DFT results

Calculations on Mo(CO)6 adsorbed on chlorinated (-111) surface of monoclinic HfO2 with terminal and bridging Cl coverages of 2.3 and 6.9 nm⁻², respectively (1.31 nm² supercell) with transition-state theory on ωB97M-V//r2SCAN+rVV10 (remark: not checked against measurements; includes the strain of a crowded layer) yield a log10 of the rate constant of molecular desorption in s⁻¹ (150 °C) of 11.6 and a log10 of the rate constant of molecular desorption in s⁻¹ (250 °C) of 12.6.
With transition-state theory on r2SCAN+rVV10, we obtain for bis(cyclopentadienyl)cobalt adsorbed on a full inhibitor layer of butanethiol (bound by BuSH → C4H9S* + ½ H2; 6.1 per nm²) on bare (0001) face of cobalt (1.47 nm² periodic slab, gas held at 10 Pa) (remark: not checked against measurements; with estimated vibrations) a log10 of the equilibrium fractional coverage by the intact molecule, ignoring reactions (250 °C) of -10.0.
Calculations on tris(cyclopentadienyl)lanthanum adsorbed on a full inhibitor layer of butanethiol (bound by BuSH → C4H9S* + ½ H2; 6.1 per nm²), less one molecule per cell, on bare (110) face of tungsten (1.48 nm² supercell) with r2SCAN+rVV10 (remark: not checked against measurements; the reference layer relaxed to a lower form) yield a molecular adsorption energy (negative if bound) of -0.80 eV.
Calculations on H2 adsorbed on amorphous Al2O3 with 7.2 OH per nm², carrying the product of O-H* + CoCp2 → O-Co(C5H5)* + CpH (1.11 nm² cell) with r2SCAN+rVV10 (remark: not checked against measurements; includes a rearrangement of the surface; its electronic state is in doubt; one patch of a glass that a learned potential made; the precursor's own reaction is doubtful; the slab has a lower form) yield a molecular adsorption energy (negative if bound) of -0.20 eV.
With transition-state theory on optB88-vdW//r2SCAN+rVV10, we obtain for H2 adsorbed on a full inhibitor layer of 1,3-dimethylimidazol-2-ylidene (bound by IMe → C5H7N2* + ½ H2; 3.4 per nm²) on bare (111) face of copper (1.48 nm² periodic slab, gas held at 10 Pa) (remark: r2SCAN+rVV10 missed its lab check on layers' densities and losses) a log10 of the equilibrium fractional coverage by the intact molecule, ignoring reactions (250 °C) of -7.1.
Calculations on the reaction HfCp(NMe2)3 → Hf(C5H5)(NMe2)2* + NMe2* (HfCp(NMe2)3 = (cyclopentadienyl)tris(dimethylamido)hafnium) at a full inhibitor layer of 1-octanethiol (bound by OctSH → C8H17S* + ½ H2; 5.7 per nm²), less one molecule per cell, on bare Ru(0001) (1.57 nm² cell, gas at 10 Pa) with transition-state theory on r2SCAN+rVV10 (remark: not checked against measurements; from a constrained structure, not a true saddle; the inhibitors move aside, over an unknown barrier; the reference layer relaxed to a lower form; with estimated vibrations) yield a log10 of the prefactor of the reaction from the adsorbed state in s⁻¹ (250 °C) of 8.4 and a log10 of the rate constant of the reaction from the adsorbed state in s⁻¹ (250 °C) of -45.8.
With transition-state theory on optB88-vdW//r2SCAN+rVV10, we obtain for the reaction Ru(tmm)(CO)3 → Ru(tmm)(CO)2* + CO (Ru(tmm)(CO)3 = tricarbonyl(trimethylenemethane)ruthenium) at a full inhibitor layer of pyridine (bound by pyridine → C5H4N* + H*; 2.0 per nm²), less one molecule per cell, on amorphous MoO3 with 4.1 × 10¹⁴ OH/cm² (model of Mo native oxide) (1.46 nm² periodic slab, gas held at 10 Pa) (remark: not checked against measurements; from a constrained structure, not a true saddle; one patch of a glass that a learned potential made; with estimated vibrations) a log10 of the rate constant of the reaction from the adsorbed state in s⁻¹ (250 °C) of -2.3.
With transition-state theory on optB88-vdW//r2SCAN+rVV10, we obtain for MoO2Cl2 adsorbed on a full inhibitor layer of benzaldehyde (bound by benzaldehyde → benzaldehyde*; 2.2 per nm²) on clean TiN(100) surface (1.78 nm² supercell) (remark: not checked against measurements; its electronic state is in doubt; with estimated vibrations) a Arrhenius activation energy of molecular desorption (400 °C) of 1.61 eV, a log10 of the rate constant of molecular desorption in s⁻¹ (250 °C) of 3.6, a log10 of the rate constant of molecular desorption in s⁻¹ (400 °C) of 7.1 and a log10 of the rate constant of molecular desorption in s⁻¹ (550 °C) of 9.2.